Within DD-RSH-CAM, interstitial Co in rhombohedral germanium monotelluride (remark: a lower state may be missing; this method missed its lab check on levels) is found to have a zero-phonon energy for hole capture at a centre of charge +1 of 0.37 eV, a reorganisation energy λ for hole capture by a centre of charge +1 of 0.13 eV, an avg. phonon energy (h⁺ capture at q = +1) of 13 meV, a lower bound on the Huang–Rhys factor S for hole capture in charge state +1 of 9.5, a classical barrier for nonradiative hole capture in charge state +1 of 0.12 eV and an Eem (radiative h⁺ capture, initial charge +1) of 0.24 eV.

Within PBEsol on rescaled r2SCAN geometries, the bound vacancy–bromine pair in Ru (ruthenium metal) in P6₃/mmc (equilibrium vacancies, 1 bar Br₂, compound formation excluded) (remark: not checked against measurements) is found to have a base-10 logarithm of the solid solubility of bromine at 100 °C in atoms per matrix atom of -52.8, a base-10 logarithm of the solid solubility of bromine at 400 °C in atoms per matrix atom of -30.9 and a base-10 logarithm of the solid solubility of bromine at 800 °C in atoms per matrix atom of -20.6.

Carbon displaced off-center from the molybdenum lattice site in Mo (molybdenum) in Im3̄m was studied in RPBE (remark: not checked against measurements), where its relative formation energy of C (most stable site = 0) equals 1.27 eV.

Within transition-state theory on r2SCAN+rVV10 (no better than guessing on published processes), the initial uptake of tricarbonyl(2,3-dimethylbutadiene)ruthenium after the inhibitor 3-hexyne (100 Pa; a full layer wherever it stays) on bare Cu(111) against SiOCH (modelled by methylated amorphous SiO₂ with 2.8 Si-CH₃ and 1.4 OH per nm²) (precursor pressure at the surface 10 Pa) (remark: this method missed its lab check on sticking probabilities; first steps on ideal surfaces, not a film's selectivity; one patch of a glass that a learned potential made; the limits are for a further step that takes 1 s or no time; the slab may have a lower form; this approach missed its lab check on selectivity; uptake on Cu(111) may be too low; uptake on SiOCH may be too low) is found to have a log10 uptake-rate ratio, Cu(111) over SiOCH, at 250 °C (lower bound) of -11.3, a log10 uptake-rate ratio, Cu(111) over SiOCH, at 350 °C (lower bound) of -11.7, an upper limit of the log10 uptake-rate ratio Cu(111)/SiOCH at 250 °C of -7.2 and an upper limit of the log10 uptake-rate ratio Cu(111)/SiOCH at 350 °C of -4.9.

The band of the O-H stretch of OH bonded to Ga (one mode per cell) on InGaZnO₄ (amorphous, surface OH: 6.9 nm⁻²) (1.2 nm² surface cell) was studied in PBEsol (remark: such values missed their lab check in r2SCAN+rVV10; one small patch, and a learned potential made the glass), where its harmonic vibrational frequency equals 3718 cm^-1.

Within r2SCAN, an O atom (bonded to 4 In at 2.13 to 2.18 Å) in a-In-Ga-O (cation ratio In:Ga = 3:1) (melt-quench model no. 1, without defects) (remark: such values missed their lab check; a learned potential made the glass; the sign means little, as η is near 1) is found to have a ¹⁷O QCC (C_Q) of -2.06 MHz and a quadrupole asymmetry parameter η of 0.92.

a neutral Si atom interacting with a neutral Rh atom in vacuum (ΔE = E_pair − ΣE_atom, lowest electronic state identified) was studied in scalar-relativistic LDA (remark: not checked against measurements), where its pair potential V(r) at r = 0.2 Å equals 11283.9 eV, its pair potential V(r) at r = 0.25 Å equals 6910.4 eV, its pair potential V(r) at r = 0.3 Å equals 4539.2 eV, its pair potential V(r) at r = 0.35 Å equals 3158.1 eV, its pair potential V(r) at r = 0.4 Å equals 2246.4 eV and its pair potential V(r) at r = 0.45 Å equals 1604.9 eV.

Within transition-state theory on ωB97M(2)//ωB97M-V with Lindemann falloff, the gas-phase reaction cyclo[CH2CH2CH2CH2CH2CH2] → cyclo[CH2CH2CH2CH2CHCH] + H2 (remark: the same calculation in ωB97M-V missed its lab check on main-group rates) is found to have a log₁₀ of the unimolecular rate constant k_uni (s⁻¹) at 300 °C in 100 Pa of N₂ of -31.9.